First-principles data

[transition-state theory on optB88-vdW//r²SCAN+rVV10 (no better than guessing on published processes)] bare Cu(111) versus methylated amorphous SiO2 (a model of SiOCH), with 2.8 Si-CH3 and 1.4 OH per nm², initial uptake of RuO4 after the inhibitor 1-hexyne (100 Pa; a layer with a one-molecule gap in each cell wherever it stays), precursor at 10 Pa (remark: r2SCAN+rVV10 missed its lab check on sticking probabilities; first steps on ideal surfaces, not a film's selectivity; one patch of a glass that a learned potential made; the slab may have a lower form; this approach missed its lab check on selectivity; uptake on Cu(111) may be too high; uptake on SiOCH may be too low): log10 of the uptake rate ratio of Cu(111) to SiOCH at 150 °C = 12.0, log10 of the uptake rate ratio of Cu(111) to SiOCH at 250 °C = 10.5, log10 of the uptake rate ratio of Cu(111) to SiOCH at 350 °C = 9.5